First-principles data

underdense amorphous InGaZnO$_4$ of density 4.75 g/cm³, In atom (neighbours O at 2.09, 2.18, 2.21, 2.29 and 2.29 Å; nearest metal Ga at 2.96 Å; 1.85 Å from the defect) at an O vacancy (charge +2; the missing O was bonded to 2 In and 1 Ga; nearest metals In at 1.9 Å, In at 2.5 Å, Ga at 2.7 Å, Ga at 3.4 Å and In at 3.8 Å) by DFT (r2SCAN) (remark: not checked against measurements; a learned potential made the glass; without the cell's charged background, about 0.2 eV higher per unit of positive charge; with the core hole its sign may differ) -> initial-state In 1s binding-energy shift (relative to its element's mean in the defect-free film) 1.25 eV, initial-state In 1s binding-energy shift (relative to the same atom without the defect) 0.75 eV